Simulation summary

[r2SCAN] ScPt2 [No. 62]: N(EF) with SOC = 0.35 per eV per atom, cohesive energy per atom with spin-orbit coupling (SOC) = 5.91 eV per atom
[r2SCAN] YMg2Pt2 [No. 36]: N(EF) with SOC = 0.42 per eV per atom, cohesive energy per atom with spin-orbit coupling (SOC) = 4.44 eV per atom
[r2SCAN] RuPt3 [No. 123]: N(EF) with SOC = 1.19 per eV per atom, cohesive energy per atom with spin-orbit coupling (SOC) = 5.40 eV per atom
[r2SCAN] HfZr6Bi2 [No. 189]: N(EF) with SOC = 0.62 per eV per atom